Computed values

Calculations on Mg_{Ge} in GeS₂ (germanium disulphide) [#122] (1 out of 10) with PBEsol yield a net spin moment of the cell of 1.995 μB and a largest spin moment on one atom of 0.196 μB.